Task: estimate the GGA-PBEsol result for a substitutional Lu impurity at the La site in La₂Sn₂O₇ in Fd3̄m (1 in 8).
Answer: substitution energy 0.24 eV